First-principles data

Compound & Symmetry & System & Method & Dilute heat of solution of In [eV] & Dissolution energy of indium at saturation [eV] & In solute misfit volume ΔV [Å³] \\
\hline
Al2 Hf6 N1 & Fm-3m & In at infinite dilution & r2SCAN & -0.85 & -0.15 & 4.1 \\